First-principles data

Task: estimate the HSE06 with spin–orbit coupling result for In0.375Ga0.625As/Al0.625Ga0.375As0.5Sb0.5 on In0.125Al0.875As(001).
Answer: electron barrier from the first layer into the second 0.692 eV, hole barrier from the first layer into the second -0.192 eV, calculated first layer's gap 0.788 eV and calculated second layer's gap 1.29 eV

Q: What does r2SCAN+rVV10 with HSE06 band edges give for Fm-3m LiI(110) on I-42d AgInS2(101)?
A: The valence offset (film less substrate) is -0.414 eV and the conduction offset (film less substrate) is 3.10 eV.

Q: What does r²SCAN give for Ge(110) contacted by Na?
A: The interface energy is 0.0543 J/m².

Q: What does r2SCAN+rVV10 give for the cubic Rb2S(111)/tetragonal Na2HgO2(001) interface, coincidence cell 3?
A: The work of separation is 0.276 J/m², the shortest distance across is 2.80 Å and the interface dipole is -0.245 eV.

Task: estimate the r2SCAN+rVV10 result for Ni(111) on top of Y2SiO5(−111) (remark: this method failed a lab check: a work of adhesion's change between two substrates).
Answer: work of separation 1.21 J/m², work of adhesion (at most twice the metal's surface energy) 1.21 J/m² and contact angle 121 degrees

Task: estimate the r2SCAN+rVV10 with HSE06 band edges result for the cubic Ge(111)/cubic Mg2Sn(111) heterojunction.
Answer: valence offset (film less substrate) -0.0956 eV and conduction offset (film less substrate) 0.534 eV

Task: estimate the r2SCAN+rVV10 result for the rutile RuO2(110)/hexagonal Ru(10-10) interface, coincidence cell 3.
Answer: work of separation 2.85 J/m², shortest distance across 1.82 Å and contact potential 0.609 eV

Q: What does r2SCAN+rVV10 give for the cubic Lu2Ti2O7(110)/cubic ZnSe(110) interface?
A: The work of separation is 0.438 J/m², the shortest distance across is 2.00 Å and the interface dipole is -1.43 eV.

Q: What does r2SCAN+rVV10 give for the tetragonal CuAl2(101)/orthorhombic RuSb2(010) interface?
A: The shortest distance across is 2.47 Å and the interface dipole is -0.110 eV.

Q: What does r2SCAN+rVV10 give for Ru(0001) on top of Y2SiO5(−111)?
A: The spacing is 2.12 Å.

Q: What does r²SCAN give for orthorhombic HfGe [Cmcm, no. 63]?
A: The density is 11.54 g/cm³, the energy above competing phases is 23 meV/atom, the cohesive energy is 5.83 eV/atom and the states at Fermi level is 0.30 per eV per atom.

Task: estimate the r2SCAN+rVV10 result for the cubic Nb3Pt(100)/orthorhombic GeSe(001) interface.
Answer: shortest distance across 2.49 Å and interface dipole -0.0850 eV

Task: estimate the r2SCAN+rVV10 result for I41/amd ZrSiO4(100) on R3m GeTe(11-20).
Answer: work of separation 0.697 J/m², shortest distance across 2.04 Å and interface dipole -0.147 eV

Task: estimate the G0W0 with spin-orbit coupling result for trigonal CsK2YNb2O8 [P-3m1, no. 164].
Answer: calculated band gap 6.9 eV

Task: estimate the r2SCAN+rVV10 result for the cubic LaB6(111)/cubic AcH2(110) interface.
Answer: work of separation 1.13 J/m², shortest distance across 2.65 Å and contact potential 2.02 eV

Task: estimate the r2SCAN+rVV10 with HSE06 band edges result for P42/mnm RuO2(110) on Pm-3m BaSnO3(100) (remark: this method failed a lab check: a barrier's change between two metals on one substrate).
Answer: electron barrier 0.358 eV and hole barrier 2.23 eV

Q: What does r2SCAN+rVV10 give for the hexagonal GaN(11-20)/cubic C(100) interface?
A: The shortest distance across is 1.30 Å.

Task: estimate the r2SCAN+rVV10 result for 1L-MoSe2 in contact with 1T-TaSe2.
Answer: unrelaxed work of separation 0.293 J/m², spacing 3.45 Å and work function of the contact 4.83 eV

Q: What does r2SCAN+rVV10 give for the rutile IrO2(110)/cubic BaZrO3(100) interface?
A: The shortest distance across is 2.01 Å and the interface dipole is 1.77 eV.

Task: estimate the r2SCAN+rVV10 result for the hexagonal Ti2GaC(0001)/cubic SrO(100) interface (remark: this method failed a lab check: work of separation).
Answer: work of separation 0.884 J/m²

Q: What does r2SCAN+rVV10 give for trigonal Cd2TeF2 [P-3m1, no. 164]?
A: The calculated band gap is 0.6 eV.

Q: What does r2SCAN+rVV10 give for the B2 TbMg(110)/rhombohedral CdCl2(0001) interface (remark: this method failed a lab check: work of separation)?
A: The work of separation is 1.55 J/m².

Task: estimate the r2SCAN+rVV10 result for the hexagonal Ru(10-11)/cubic C(100) interface.
Answer: shortest distance across 1.95 Å and interface dipole -0.510 eV

Task: estimate the r2SCAN+rVV10 with HSE06 band edges result for the cubic CdS(100)/hexagonal MoTe2(0001) heterojunction.
Answer: valence offset (film less substrate) -0.692 eV and conduction offset (film less substrate) 0.210 eV
Experiment gives the interface of MoTe2 with CdS (wurtzite) a valence band offset of 0.9 eV (MoTe2's edge is the higher, textured CdS(0001) film on MoTe2(0001), photoemission).

Q: What does r2SCAN+rVV10 give for the cubic V3Sn(110)/tetragonal SnO2(110) interface, coincidence cell 2 (remark: this method failed a lab check: work of separation)?
A: The work of separation is 3.21 J/m².

Q: What does HSE06 give for tetragonal NaBaTiSbO6 [P4/nmm, no. 129]?
A: The calculated least direct gap is 4.10 eV and the calculated band gap with spin-orbit coupling is 4.01 eV.

Q: What does HSE06 with spin–orbit coupling give for In0.375Ga0.625As/Al0.625Ga0.375As0.75Sb0.25 on In0.125Al0.875As(001)?
A: The electron barrier from the first layer into the second is 0.725 eV, the hole barrier from the first layer into the second is 0.0335 eV, the calculated first layer's gap is 0.788 eV and the calculated second layer's gap is 1.55 eV.

Q: What does r2SCAN+rVV10 give for the cubic NbN(100)/cubic NaF(100) interface, coincidence cell 2?
A: The shortest distance across is 2.34 Å and the interface dipole is 1.12 eV.

Task: estimate the r2SCAN+rVV10 result for P-3m1 TiTe2(0001) on Fm-3m CaTe(100).
Answer: shortest distance across 3.65 Å and interface dipole 0.327 eV

Task: estimate the HSE06 with spin–orbit coupling result for In0.4375Ga0.5625As0.9375Sb0.0625/AlAs0.3125Sb0.6875 on InP(001).
Answer: electron barrier from the first layer into the second 0.884 eV, hole barrier from the first layer into the second -0.0996 eV, calculated first layer's gap 0.539 eV and calculated second layer's gap 1.32 eV

Task: estimate the r²SCAN result for monoclinic ZnCr3O4 [Cm, no. 8].
Answer: smallest cell that fits GaN(0001) within 2% 106 Å² and strain at the best simple match to GaN(0001) 4.4 %

Task: estimate the r2SCAN+rVV10 with HSE06 band edges result for the rock-salt KF(100)/cubic LaAlO3(100) heterojunction.
Answer: valence offset (film less substrate) -3.78 eV and conduction offset (film less substrate) -0.253 eV